First-principles data

[r2SCAN] LiFeCr4O8 [F-43m]: asymptotic Curie temperature = -605 K
[r2SCAN] PtSc3C [#74]: electric field gradient Vzz at Pt = -18.8 ×10²¹ V/m², ηQ(Pt) = 0.61
[r2SCAN+U] CoBa2SbO6 [#12]: band gap pressure coefficient = 13.9 meV/GPa, calculated band gap volume deformation potential = -1.65 eV, calculated direct-gap volume deformation potential aV = -1.66 eV, volume scaling exponent of the magnetic moment = 0.02, inverse volume compressibility = 118 GPa
[r2SCAN + spin-orbit coupling] CaMn2ZrO6 [R3]: magnetic anisotropy energy density = 0.031 MJ/m³, E_MAE = 0.011 meV per magnetic atom
[r2SCAN] TiNbCuAu [P4mm], 197Au Mössbauer spectrum: quadrupole splitting (QS) at the Au site = -1.64 mm/s, electric field gradient Vzz at Au = -15.5 ×10²¹ V/m², ηQ(Au) = 0.00
[r2SCAN+rVV10] AuY5Sb2 [#62], Au-197 Mossbauer data: quadrupole splitting (QS) at the Au site = 1.68 mm/s, electric field gradient Vzz at Au = 14.2 ×10²¹ V/m², ηQ(Au) = 0.84
[r2SCAN+U shifted to the HSE06 gap] RbCo2F6 [C2/m]: refractive index extrapolated to infinite wavelength = 2.35
[r2SCAN] iridium triantimonide [#204], at 300 kelvin: lattice heat conductivity = 17 W/m·K, isotopically pure lattice thermal conductivity = 17 W/m·K, lattice thermal conductivity at a grain size of 100 nm = 6.1 W/m·K, lattice component of thermal diffusivity = 11 mm²/s, volumetric heat capacity at constant volume = 1.56 MJ/(m³ K), mode-heat-capacity-weighted average anharmonic linewidth as a percentage of frequency = 0.21; vs measured: thermal conductivity = 17.7 W/(m K) (skutterudite, polycrystal, 298 K, hot-pressed)
[r2SCAN+rVV10] tetragonal MgSiAs2(001)/cubic ZnSe(100) heterojunction, lattice match 2 (remark: not checked against measurements): electron barrier from ZnSe into MgSiAs2 = -0.06 eV
[r2SCAN+rVV10] HgLaCsTe3 [#63]: electric field gradient Vzz at Hg = -14.7 ×10²¹ V/m², ηQ(Hg) = 0.36, absolute value of eQV_zz/h at the mercury nucleus = 138 MHz, highest zero-field quadrupole resonance frequency of the Hg nuclei = 70.5 MHz
[r2SCAN] AuV2Ta2C3 [#194]: electric field gradient Vzz at Au = -23.1 ×10²¹ V/m², ηQ(Au) = 0.06, absolute value of eQV_zz/h at the gold nucleus = 306 MHz, highest zero-field quadrupole resonance frequency of the Au nuclei = 153 MHz
[r2SCAN] amorphous Sc0.8Y0.2O1.5 on SiGe3 (remark: a learned potential made the glass; this method failed its lab check): density of the dielectric = 3.964 g/cc, ε_inf (insulator) = 4.059